Simulation summary

crystal & system & functional & remark & Arrhenius activation energy of molecular desorption at 250 °C [eV] & log10 of the pre-exponential for desorption of the adsorbed molecule without reaction, in s⁻¹, at 250 °C & log10 of the molecular desorption rate constant in s⁻¹ at 150 °C & log10 of the molecular desorption rate constant in s⁻¹ at 250 °C & log10 of the molecular desorption rate constant in s⁻¹ at 350 °C \\
\hline
clean (110) facet of W & bis(cyclopentadienyl)dimethylhafnium adsorbed on a full inhibitor layer of bis(dimethylamino)dimethylsilane (bound by SiMe2(NMe2)2 → SiC4H12N* + C2H6N*; 1.3 per nm²), lateral cell area: 1.48 nm² & transition-state theory on r2SCAN+rVV10 & not checked against measurements; with estimated vibrations & 0.64 & 17.8 & 10.1 & 11.6 & 12.6 \\